Calculated properties

amorphous SiO2 surface with an OH density of 4.1 nm⁻², reaction O-H* + MoO2Cl2 → O-MoO2Cl* + HCl at a full inhibitor layer of CF3COOH (bound by CF3COOH + OH* → C2O2F3* + H2O; 3.4 per nm²), 1.45 nm² cell, gas at 10 Pa | transition-state theory on rev-vdW-DF2//r2SCAN+rVV10 (remark: not checked against measurements; one patch of a glass that a learned potential made; the slab has a lower form; with estimated vibrations) | Arrhenius activation energy of the reaction from the adsorbed state (400 °C): 1.37 eV | log10 of the rate constant of the reaction from the adsorbed state in s⁻¹ (400 °C): 1.3 | log10 of the reverse rate constant in s⁻¹ (400 °C): 8.8 | log10 of the reaction probability per collision (400 °C): -13.6